Simulation summary

* Ru4Ge3Si in R3, -2.25% biaxial strain in the (0001) plane: HSE06@PBE (remark: doubtful: the k-points may have missed a band edge, or a crossing of bands) calculated band gap 0.34 eV